{"compound": "Hf3Ti2In", "space_group": "Cmmm, #65", "system": "under 3 GPa pressure", "method": "HSE06", "density of states within about 0.2 eV of the Fermi level [states/eV per atom]": 0.746}
{"compound": "Cu2Sn2AsBiSb2", "space_group": "C2", "method": "AM05", "density of states within about 0.2 eV of the Fermi level [states/eV per atom]": 0.178}